CuAgP4 in P21/c / r2SCAN meta-GGA / volume 17.4 Å³/atom